Crystal	System	Method	Remark	Result
unsupported (110) nanosheet comprising 6 cationic layers of t-HfO₂ (P42/nmc)	top and bottom surfaces each with 2 O swapped for as many NH per 26 Å², Miller indices of the 3.6 × 3.6 × 5.2 Å cell	LDA on r2SCAN+rVV10 geometries	not checked against measurements; it may have no barrier to the lower form; the bare film was held to its symmetry; only metastable	reaction energy relative to the bare film per O replaced by NH, with NH₃ consumed and H₂O released (negative if favorable) 0.898 eV
a free-standing (011) film of 6 cation layers cut from polar orthorhombic (Pca21) ZrO2	polar axis c, with 1 × (OH⁻ added on the positive face and H⁺ added on the negative face) per 38 Å² cell	r2SCAN on r2SCAN+rVV10 geometries	not checked against measurements; rough, as the bare film leaves this phase	ΔE per surface charge pair added by H₂O uptake, vs. the bare slab (negative if favorable) -0.573 eV
free-standing (011) slab of polar orthorhombic (Pca21) Hf₀.₅Zr₀.₅O₂ with 12 cation layers	spontaneous polarization along c, Hf/Zr/Hf/Zr plane sequence, 3 H₂O/37 Å² adsorbed on each face, 1 H⁺/37 Å² shifted from the + face to the − face	PBEsol on r2SCAN+rVV10 geometries	not checked against measurements; rough, as the bare film leaves this phase	total adsorption energy E_ads of H₂O per cell, referenced to the clean film (negative = exothermic) -7.536 eV